Calculated properties

Crystal	System	Method	Remark	EB(Co 2p3/2) (EF = 0, calibrated to one experimental line) [eV]
pristine Co(0001)	surface Co atom (bonded to 9 Co, and to N of the adsorbate; 0.2 Å above the adsorbate-free surface's top heavy atom; one of 2 alike) beside the adsorbed product of the step SiH3(NiPr2) → SiH3* + NiPr2*, coverage 1.19 × 10¹⁴ cm⁻²	RPBE ΔSCF on r2SCAN+rVV10 geometries	its lab check passed, but had no case like this; its calibration, in a metal, may not carry over; the product may have lower forms; about the mean of a spin-split line	778.20